First-principles data

crystal & space group & functional & refractive index in the long-wavelength limit & high-frequency relative permittivity & n(589 nm) & long-wavelength Δn & birefringence at a wavelength of 589 nm & V$_d$ \\
\hline
Ba$_2$ScV$_3$O$_{11}$ & P2$_1$/c, no. 14 & r²SCAN shifted to the HSE06 gap & 1.97 & 3.89 & 2.02 & 0.051 & 0.054 & 28 \\
KCdSbBr$_6$ & P312, no. 149 & r²SCAN+rVV10 shifted to the HSE06 gap & 2.04 & 4.17 & 2.15 & 0.031 & 0.040 & 13 \\
Cs$_3$BaPb$_2$Br$_9$ & P-3m1, no. 164 & r²SCAN+rVV10 shifted to the HSE06 gap & 1.86 & 3.46 & 1.93 & 0.009 & 0.010 & 16 \\
PbInGaF6 & P312 & r²SCAN shifted to the HSE06 gap + spin-orbit coupling & 1.71 & 2.92 & 1.76 & 0.034 & 0.034 & 19 \\